{"compound": "Al7PAs6", "space_group": "R3m", "method": "r2SCAN+rVV10", "hole effective mass mh* harmonically averaged over directions [m₀]": 0.292}
{"compound": "GeSi₇", "space_group": "Cm", "system": "(010) in-plane biaxial strain of +0.8%", "method": "r2SCAN meta-GGA", "hole effective mass mh* harmonically averaged over directions [m₀]": 0.211, "ΔE vs. the undeformed cell [meV atom⁻¹]": 1.706, "mean in-plane normal stress in the tension-positive convention [GPa]": 1.696}
{"compound": "Zn₃SnCd₆S₂Te₈", "space_group": "P1", "method": "r2SCAN meta-GGA", "hole effective mass mh* harmonically averaged over directions [m₀]": 1.312}
{"compound": "Ba₄SiGe₃N₈", "space_group": "P4̄", "method": "r2SCAN meta-GGA", "hole effective mass mh* harmonically averaged over directions [m₀]": 1.431}